First-principles data

Calculations on a shorted capacitor of wurtzite Al0.67Sc0.33N (0001) between Ru(0001) electrodes (8 cation planes thick, ordered alloy with zigzag chains of the rarer cation, hcp Ru strained to fit the film, abrupt single-domain model, with 1/3 N removed for each outermost cation at its top interface, polarized away from the top interface) with r²SCAN+rVV10 (remark: not checked against measurements; includes any change in the interface's reconstruction) yield an energy change from the stoichiometric interface (relative to N2 at 0 K, uncorrected) of 2.09 eV per N removed.